Calculated properties

formula	space group	theory	surface energy σ [J/m2]
Ca7Mg2Sb2Te6(0001) slab	P-3m1	r²SCAN+rVV10	0.71